DFT results

Crystal & Symmetry & Method & Calculated min. direct gap [eV] \\
\hline
Cs$_2$TeCl$_4$Br$_2$ & I4/mmm & GW (G₀W₀@r2SCAN) & 4.401 \\
Ti$_2$HfSiO$_8$ & Cmm2 & GW (G₀W₀@PBE) & 3.439 \\